First-principles data

CH<sub>3</sub> adsorbate on Ru(10-15) with a preadsorbed Me-amd density of 2.4 nm⁻², 1.69 nm² cell, Me-amd: N,N'-dimethylacetamidinate by rev-vdW-DF2 (remark: this method missed its lab check on clean surfaces; the clean surface's cell may differ in width) → change in adsorption energy from the clean surface (positive if weaker) 0.55 eV
CHOH on C<sub>6</sub>H<sub>6</sub>-precovered Mo(110) (1.7 C<sub>6</sub>H<sub>6</sub>/nm²), simulation cell of 1.75 nm² in the surface plane by r²SCAN+rVV10//rev-vdW-DF2 (remark: the same calculation in rev-vdW-DF2 missed its lab check on clean surfaces; an adsorbed state may be short-lived; the clean surface's cell may differ in width) → change in adsorption energy from the clean surface (positive if weaker) 0.13 eV
Rh(C<sub>2</sub>H<sub>4</sub>)<sub>2</sub>(acac) adsorbed on the (211) facet of rhodium precovered with 5.6 Al per square nanometre, 1.78 nm² cell, acac: acetylacetonate by rev-vdW-DF2 (remark: this method missed its lab check on clean surfaces; it may split as it lands; it binds differently on the clean surface) → change in adsorption energy from the clean surface (positive if weaker) 0.05 eV
Ir(hfac)(CO)2 adsorbed on Ir(211) precovered with 7.7 NH per nm², 1.82 nm² cell, hfac: hexafluoroacetylacetonate by RPBE//rev-vdW-DF2 (remark: the same calculation in rev-vdW-DF2 missed its lab check on clean surfaces; an adsorbed state may be short-lived; it may split as it lands; it binds differently on the clean surface) → change in adsorption energy from the clean surface (positive if weaker) 2.24 eV